Calculated properties

tetragonal Fe8Si (I4/mmm, #139) was studied in r2SCAN, where its magnetic moment equals 2.10 μB per atom.

monoclinic Zn4CrHf7N4 (Cm, #8) was studied in PBEsol, where its density of states N(E) averaged over approximately E_F ± 0.4 eV equals 0.444 states/eV per atom, its spin polarization P close to the Fermi level equals 1.70 %, its largest atomic spin magnetic moment equals 1.166 Bohr magnetons and its mixing enthalpy with respect to P63/mmc Cr2ZnN and P63/mmc Hf2ZnN equals 20.59 meV per atom.

Within r2SCAN, a neutral N-on-Si antisite in Ti5Si3N (P63/mcm) (36-atom cell) is found to have a density of states N(E) averaged over approximately E_F ± 0.4 eV of 0.496 states/eV per atom.

a (100)-oriented tetragonal PtCeSi surface (I4_1md, #109) (8.1 Å slab) was studied in r2SCAN, where its density of states N(E) averaged over approximately E_F ± 0.2 eV equals 2.102 states/eV per atom.

tetragonal MoTi2Mg (P4/mmm, #123) was studied in r2SCAN+rVV10, where its density of states N(E) averaged over approximately E_F ± 0.2 eV equals 0.958 states/eV per atom and its mean carrier speed at the Fermi energy equals 2.693 10⁵ m/s.

Within HSE06, a (110)-oriented tetragonal AlLiTe2 surface (I-42d, #122) (15.7 Å slab) is found to have a nearest-neighbor distance averaged over all atoms of 2.623 Å, a slab thickness between the outermost nuclei of 14.28 Å and a minimum nearest-neighbour distance of 2.466 Å.

Within PET-MAD-S 1.6 (machine-learned potential), rhombohedral BeCs4P2 (R-3m, #166) is found to have an average volume per atom of 40.3 Å³/atom.

hexagonal InNbS2 (P-6m2, #187) was studied in MACE-MPA-0 (machine-learned potential), where its average volume per atom equals 21.5 Å³/atom.